Computed values

According to DD-RSH-CAM, a B atom occupying a C lattice site in 4H-silicon carbide (at the 2a Wyckoff position with 4 Si nearest neighbours, average distance 1.89 Å) (remark: a charge may not be stable; this method missed its lab check) has an ε(+1/0) − E_v of 0.30 eV, an E_c − ε(+1/0) of 3.03 eV, an ε(0/-1) − E_v of 0.76 eV and an E_c − ε(0/-1) of 2.58 eV. As measured, SiC (4H, P63mc) has a defect level above the valence band of 280 meV (for B, acceptor, hexagonal site) and a defect level above the valence band of 0.35 eV (for B, acceptor, shallow level).
According to G₀W₀@r2SCAN + r2SCAN relaxation energies, Pt on Zr's site in monoclinic ZrO2 (space group P21/c) (remark: spin-orbit coupling matters here, and is left out; less sure for a partly filled d or f shell; the carriers may be the host's own; a charge may not be stable; the host's gap may be too narrow; not converged with the cell's size; not checked against measurements) has an ε(+2/+1) − E_v of 0.27 eV.
At the DD-PBE0 on r2SCAN geometries level, an extra Ru atom in amorphous La2O3 (mean over cells' lowest sites) (remark: not checked against measurements; a learned potential made the glass; this method may prefer other sites) shows an ε(+4/+3) − E_v of 1.58 eV.
According to dielectric-dependent range-separated hybrid r2SCAN, Si_W defect in a free-standing 2H-WSe2 monolayer (remark: such values missed their lab check) has an ε(-1/-2) − E_v of 2.31 eV, an E_c − ε(-1/-2) of 0.27 eV and a (-1/-2) charge transition level relative to the vacuum level of -3.46 eV.
At the HSE06 level, B on Al's site in α-Al2O3 (space group R-3c) (remark: the host's gap may be too narrow) shows an ε(+1/0) − E_v of 0.93 eV, an E_c − ε(+1/0) of 7.18 eV, an ε(0/-2) − E_v of 6.98 eV and an E_c − ε(0/-2) of 1.13 eV.
At the HSE06 level, a pair made of an Al atom occupying a Hf lattice site and a C atom occupying an O lattice site in HZO (space group Pc) (ordered alloy, ground-state structure in each charge state) (remark: not checked against measurements) shows an ε(+3/0) − E_v of 3.45 eV, a pressure coefficient of ε(+3/0) − E_V of -1 meV/GPa and a d(E_C − E_T)/dp, +3/0 level of 12 meV/GPa.
According to HSE06, Pb_S defect in a free-standing 2H-MoS2 monolayer (remark: such values missed their lab check) has an ε(0/-1) − E_v of 1.74 eV, an E_c − ε(0/-1) of 0.48 eV, a (0/-1) charge transition level relative to the vacuum level of -4.63 eV, an ε(-1/-2) − E_v of 2.67 eV, an E_c − ε(-1/-2) of -0.45 eV and a (-1/-2) charge transition level relative to the vacuum level of -3.71 eV.
At the HSE06 level, a vacancy of O next to a vacancy of O in cubic Sc2O3 (space group Ia-3) (in its lowest form at each charge) (remark: not checked against measurements) shows an ε(0/-1) − E_v of 5.27 eV, a pressure coefficient of ε(0/-1) − E_V of 10 meV/GPa and a d(E_C − E_T)/dp, 0/-1 level of -2 meV/GPa.
At the rev-vdW-DF2 level, Sn monovacancy in a free-standing SnO monolayer (remark: such values missed their lab check) shows an ε(+1/0) − E_v of 0.04 eV, an E_c − ε(+1/0) of 3.01 eV, a (+1/0) charge transition level relative to the vacuum level of -5.54 eV, an ε(0/-1) − E_v of 0.81 eV, an E_c − ε(0/-1) of 2.24 eV and a (0/-1) charge transition level relative to the vacuum level of -4.77 eV.
According to r2SCAN, an As atom occupying a Si lattice site in α-quartz silica (space group P3221) (N↑ − N↓ equivalent to 0 μB at q = +1 and 1 μB at q = 0) (remark: one charge is never the lowest (negative U); this method missed its lab check) has an ε(+1/0) − E_v of 3.41 eV and an E_c − ε(+1/0) of 3.19 eV.
According to G₀W₀@r2SCAN + r2SCAN relaxation energies, an Ag atom occupying a Hf lattice site in o-hafnium oxide (space group Pca21) (remark: less sure for a partly filled d or f shell; the host's gap may be too narrow; not converged with the cell's size; not checked against measurements) has an ε(0/-1) − E_v of 1.19 eV, an ε(-1/-2) − E_v of 1.90 eV and an ε(-2/-3) − E_v of 3.00 eV.
At the HSE06 level, a pair made of an Al atom occupying a Ga lattice site and interstitial F in IGZO (space group P2/m) (cation-ordered cell, minimum-energy defect configuration for every charge state) (remark: not checked against measurements) shows an ε(0/-1) − E_v of 1.01 eV, a pressure coefficient of ε(0/-1) − E_V of -22 meV/GPa and a d(E_C − E_T)/dp, 0/-1 level of 45 meV/GPa.